[r2SCAN+rVV10] Tl3VSe2S2 (space group Fmm2), (311) face: surface energy = 0.34 J/m2
[r2SCAN meta-GGA] delta-yttrium sesquisulfide (space group P2_1/m), (001) face: surface energy = 0.63 J/m2
[r2SCAN meta-GGA] Y3Sb (space group P4_2/n), (100) face: surface energy = 1.00 J/m2
[r2SCAN meta-GGA] Pd7Se4 (space group P2_12_12), (001) face: surface energy = 0.83 J/m2
[r2SCAN meta-GGA] Sc3Pt7Si4 (space group C2/m), (111) face: surface energy = 1.50 J/m2
[r2SCAN meta-GGA] Cd5Se4S (space group I-4m2), (001) face: surface energy = 0.48 J/m2
[r2SCAN meta-GGA] TmPdGa5 (space group P4/mmm), (112) surface: surface energy = 0.92 J/m2
[r2SCAN meta-GGA] Hg3ZnTe4 (space group I-42m), (001) surface: surface energy = 0.16 J/m2
[r2SCAN meta-GGA] low-temperature monoclinic BaBiO3 (space group P21/c), (10-1) surface: surface energy = 0.70 J/m2
[r2SCAN+rVV10] HfSeS (space group P3m1), (0001) face: surface energy = 0.16 J/m2
[r2SCAN+rVV10] CrSe7F48 (space group R-3), (10-11) face, spin-restricted: surface energy = 0.11 J/m2
[r2SCAN meta-GGA] Al2GeO5 (space group Pnnm), (110) surface: surface energy = 0.77 J/m2